Simulation summary

Formula, Space group, Functional, Remark, Enthalpy of formation [eV atom⁻¹]
Ca2HFBrCl, "I212121, No. 24", r²SCAN+D3(BJ), -, -2.6
BaMgZn2Ga2, P-3m1, DFT (LDA), doubtful: it includes the strain energy of another functional's geometry, -0.3
BaScTe3, "C2/m, No. 12", DFT (PBEsol), -, -1.2
Sc2CuS, "Cmcm, No. 63", DFT (PBEsol), -, -1.1
CaP3, "C2/m, No. 12", PET-OMat-S (machine-learned potential), -, -0.6
Y6As2P3Bi, C2, hybrid DFT (HSE06), doubtful: it includes the strain energy of another functional's geometry, -1.7
BaCa3Ag4Se2Te2F4, "I4mm, No. 107", DFT (r2SCAN), -, -2.2
Ca2Zr3O8, "C2/m, No. 12", DFT (PBEsol), -, -3.4
Y2Sc8AlGaN12, "Cm, No. 8", DFT (r2SCAN), -, -1.9
V3S4, C2/m, DFT (LDA), doubtful: it includes the strain energy of another functional's geometry, -1.2
Co2ZnAl3, P4/mmm, r²SCAN+rVV10, -, -0.3
Rb4PtAs2, R-3m, hybrid DFT (HSE06), doubtful: it includes the strain energy of another functional's geometry, -0.4